Calculated properties

formula  symmetry  case  functional  remark  result
moganite (SiO2)  C2/c  +1.5% uniaxial strain along [100]  GGA-PBEsol  doubtful  reciprocal of the direction-averaged inverse hole effective mass 2.954 m_0
CoAsO4  P2/m  -  HSE  -  computed VBM–CBM gap 4.2 eV
lanthanum iron carbide (LaFeC2)  Cc  in the CeFeC2 lattice  TASK  -  magnetic moment per atom 0.3 μB per atom
AlB4P5  Imm2  -  SCAN  -  computed smallest direct gap 0.767 eV